First-principles data

Cl6GeRbSc (space group P312), neutral vacant chlorine site, 27-atom supercell; DSH (remark: doubtful); calculated largest gap near EF 3.369 eV
AlO3Y (space group Pnma), substitutional germanium on the oxygen site (5-fold site), on 1 of 24 sublattice sites; AM05; calculated largest gap near EF 1.814 eV; calculated highest occupied to lowest unoccupied eigenvalue gap 1.223 eV
ordered Mg0.5Cd0.5S0.5Se0.5 (space group Pm), neutral vacant selenium site (next to 3 Cd and 1 Mg), 32-atom supercell; DFT-HSE06; calculated largest gap near EF 2.615 eV; calculated highest occupied to lowest unoccupied eigenvalue gap 2.615 eV
F5K2NaOTi (space group I4mm); DFT-PBEsol; calculated largest gap near EF 4.199 eV; calculated highest occupied to lowest unoccupied eigenvalue gap 4.199 eV
ordered AlTa0.5Nb0.5O4 (space group C2); SOGGA; calculated largest gap near EF 2.770 eV; calculated highest occupied to lowest unoccupied eigenvalue gap 2.770 eV
GeHf3O8 (space group P2/m), neutral interstitial oxygen, 24-atom supercell; DFT-r2SCAN; calculated largest gap near EF 3.778 eV; calculated highest occupied to lowest unoccupied eigenvalue gap 3.778 eV
GeSi2 (space group P-4m2); DFT (LDA); calculated largest gap near EF 0.390 eV; calculated highest occupied to lowest unoccupied eigenvalue gap 0.390 eV
CsRbCd2Sb2 (space group P-3m1), Bi substituting for Sb, 1 in 8; DD-r2SCANH; calculated largest gap near EF 0.574 eV; calculated highest occupied to lowest unoccupied eigenvalue gap 0.574 eV
B4Ga2Lu2NO11 (space group P1); DFT-HSE06; calculated largest gap near EF 3.118 eV; calculated highest occupied to lowest unoccupied eigenvalue gap 3.118 eV; largest atomic spin magnetic moment 0.505 Bohr magnetons
AgAlTe2 (space group I-42d), Cr substituting for Al, 1 in 10; HSE12; calculated largest gap near EF 1.355 eV; total spin moment ms of the cell 3 Bohr magnetons; largest atomic spin magnetic moment 3.657 Bohr magnetons [expt.: undoped AgAlTe2 (chalcopyrite, I-42d): band gap 2.27 eV (direct)]
CsF6KSe (space group P312), neutral interstitial selenium, 27-atom supercell; DD-r2SCANH (remark: doubtful); calculated largest gap near EF 4.884 eV
Li3NbO4 (space group I-43m); HSE12; calculated largest gap near EF 6.127 eV; calculated highest occupied to lowest unoccupied eigenvalue gap 6.127 eV